Calculated properties

With PBEsol, we obtain for cadmium incorporated on the aluminum sublattice (site 1 of 3) in In₂Ga₃Al₃N₈ (R3m) (16.7% Cd substitution) (remark: doubtful: the moment doesn't fit the electron count, so bands are partly filled on this k-mesh) a net μ_spin per cell of 0.531 μB and a maximum atom-resolved spin moment of 0.247 μB.
With PBEsol, we obtain for a neutral hydrogen interstitial defect in CoPd₉Cu₂ (P4/mmm) (supercell size: 48 atoms) (remark: not the ground state; doubtful) a net μ_spin per cell of 12.82 μB.
Calculations on Ge substituting for In (site 2 of 2) in In2GaAl3P6 (Pm) (1 in 4) with DD-r²SCANH (remark: doubtful) yield a net μ_spin per cell of 0.000 μB and a maximum atom-resolved spin moment of 0.000 μB.
With r2SCAN, we obtain for a neutral hydrogen interstitial defect in Cs₅Nb₂S₄Br₉ (Immm) (supercell size: 40 atoms) a net μ_spin per cell of 1 μB and a maximum atom-resolved spin moment of 0.405 μB.
Calculations on germanium incorporated on the copper sublattice in wurtzite-stannite copper zinc silicon selenide (substitution level 1/8) with PBEsol (remark: doubtful) yield a net μ_spin per cell of 0.258 μB and a maximum atom-resolved spin moment of 0.049 μB.
Calculations on a neutral vanadium-on-sulfur antisite defect in Na₂SVO₄F₃ (P1̄) (supercell size: 44 atoms) with PBEsol yield a net μ_spin per cell of 7 μB and a maximum atom-resolved spin moment of 1.517 μB.
Calculations on the neutral cesium self-interstitial in CsCaMnCl₆ (C2) (supercell size: 27 atoms) with r²SCAN+rVV10 yield a net μ_spin per cell of 13 μB and a maximum atom-resolved spin moment of 4.569 μB.
Calculations on arsenic incorporated on the selenium sublattice (next to 3 Cd and 1 Mg) in MgCd₅S₂Se₄ (R3) (substitution level 1/8) with PBEsol (remark: doubtful: the moment doesn't fit the electron count, so bands are partly filled on this k-mesh) yield a net μ_spin per cell of 0.550 μB and a maximum atom-resolved spin moment of 0.166 μB.
Calculations on nickel incorporated on the aluminum sublattice in zinc aluminate spinel (Fd3̄m) (substitution level 1/16) with r2SCAN yield a net μ_spin per cell of 1 μB and a maximum atom-resolved spin moment of 0.957 μB.
Calculations on hydrogen incorporated on the oxygen sublattice (site 1 of 7) in Ba₃V₄O₁₃ (C2/c) (substitution level 1/26) with PBEsol yield a net μ_spin per cell of 1 μB and a maximum atom-resolved spin moment of 0.307 μB.
With rVV10, we obtain for niobium incorporated on the antimony sublattice in Sb₂Se₂Te (R3̄m) (substitution level 1/14) (remark: doubtful: the moment doesn't fit the electron count, so bands are partly filled on this k-mesh) a net μ_spin per cell of 1.748 μB and a maximum atom-resolved spin moment of 0.842 μB.
With SOGGA11, we obtain for rhodium incorporated on the indium sublattice in indium(III) antimonide-I (substitution level 1/16) (remark: doubtful) a net μ_spin per cell of 0.588 μB and a maximum atom-resolved spin moment of 0.144 μB.